Computed values

Calculations on Br incorporated on the S sublattice (BrS) (site 1 of 2) in monoclinic S2 Te1 Zn3 in Cc, monoclinic (1 in 12) with HSE yield a theoretical max. energy gap near E_F of 2.385 eV and a theoretical HOMO-LUMO energy gap ΔE_HL of 0.000 eV. Calculations on rhombohedral Cd5 Se3 Te4 Zn2 in R3m, rhombohedral with HSE yield a theoretical max. energy gap near E_F of 1.036 eV and a theoretical HOMO-LUMO energy gap ΔE_HL of 1.036 eV. With RS-DDH, we obtain for tetragonal tribarium silicate (Ba3SiO5) in I4/mcm, tetragonal a theoretical max. energy gap near E_F of 5.979 eV and a theoretical HOMO-LUMO energy gap ΔE_HL of 5.979 eV. With HSE, we obtain for tetragonal Bi2 O2 Sr5 in P4/mmm, tetragonal a theoretical max. energy gap near E_F of 1.198 eV and a theoretical HOMO-LUMO energy gap ΔE_HL of 1.198 eV. Calculations on monoclinic Au1 Ga1 S2 in Cc, monoclinic with HSE yield a theoretical max. energy gap near E_F of 2.356 eV and a theoretical HOMO-LUMO energy gap ΔE_HL of 2.356 eV. Calculations on Ga incorporated on the Ge sublattice (GaGe) (site 4 of 6) in monoclinic Ge8 S1 Se7 in Pm, monoclinic (12.5% Ga) with rVV10 yield a theoretical max. energy gap near E_F of 0.700 eV and a theoretical HOMO-LUMO energy gap ΔE_HL of 0.000 eV. Calculations on monoclinic Li5 Nb1 O5 in C2/c, monoclinic with MS1 yield a theoretical max. energy gap near E_F of 4.561 eV and a theoretical HOMO-LUMO energy gap ΔE_HL of 4.561 eV. Calculations on monoclinic Ga2 In1 P3 in Pm, monoclinic with r2SCAN+D4+SOC yield a theoretical max. energy gap near E_F of 1.547 eV and a theoretical HOMO-LUMO energy gap ΔE_HL of 1.547 eV. Calculations on a neutral Al-on-As antisite (AlAs) in monoclinic Al1 As2 In3 P2 in C2, monoclinic (32-atom cell) with GGA-PBEsol (remark: doubtful) yield a theoretical max. energy gap near E_F of 0.208 eV. Calculations on Ga substituting for Tl in K2TlInO4 in P2/m (1 in 6) with DD-r2SCANH yield a theoretical max. energy gap near E_F of 3.641 eV and a theoretical HOMO-LUMO energy gap ΔE_HL of 3.641 eV. With HSE, we obtain for a neutral Nb-on-Ga antisite (NbGa) in tetragonal Bi1 Co2 Ga1 Nb2 in I-42d, tetragonal (24-atom cell) a theoretical max. energy gap near E_F of 0.536 eV, a theoretical HOMO-LUMO energy gap ΔE_HL of 0.536 eV, a total spin moment m_s of the cell of 2 μ_B and a maximum local spin moment of 0.953 μ_B. As measured, undoped Ga2O3 (α, corundum, R-3c) has a band gap of 5.1 eV. Calculations on Cr substituting for Ga in α-Ga2O3 in R-3c (1 in 16) with evGW0@r2SCAN yield a theoretical max. energy gap near E_F of 3.774 eV and a theoretical HOMO-LUMO energy gap ΔE_HL of 3.774 eV. Calculations on Bi incorporated on the Te sublattice (BiTe) (site 3 of 3) in triclinic Ag2 Ba1 S1 Si1 Te3 in P1, triclinic (8.33% Bi) with r²SCAN yield a theoretical max. energy gap near E_F of 0.354 eV and a theoretical HOMO-LUMO energy gap ΔE_HL of 0.100 eV. Calculations on neutral interstitial O (O_i) in cubic Ba2 Fe1 La1 O6 in Fm-3m, cubic (30-atom cell) with HSE (remark: not the ground state) yield a theoretical max. energy gap near E_F of 1.935 eV, a theoretical HOMO-LUMO energy gap ΔE_HL of 1.935 eV, a total spin moment m_s of the cell of 9 μ_B and a maximum local spin moment of 2.825 μ_B. Calculations on a neutral O vacancy (3-fold site) in KLa2TaO6 in R3 (30-atom cell) with HSE (remark: doubtful: the cells may differ in a second way, such as a distortion that only some of them made, so their differences needn't come from the stated change) yield a theoretical max. energy gap near E_F of 3.440 eV and a theoretical HOMO-LUMO energy gap ΔE_HL of 0.953 eV. With r²SCAN, we obtain for orthorhombic Au2 K1 Rb1 S2 in Amm2, orthorhombic a theoretical max. energy gap near E_F of 2.352 eV and a theoretical HOMO-LUMO energy gap ΔE_HL of 2.352 eV.